Calculated properties

* MeCHO adsorbed on Si(100)-(2×1), with one H on each dimer atom, coverage 0.85 per nm², intact: r2SCAN+rVV10 (remark: at best metastable, as a reacted form is lower in r2SCAN+rVV10) shortest nonbonded distance from adsorbate O to surface Si 3.12 Å, largest change in C-C bond length on adsorption -0.005 Å, largest change in C-O bond length on adsorption 0.005 Å, largest change in C-H bond length on adsorption -0.003 Å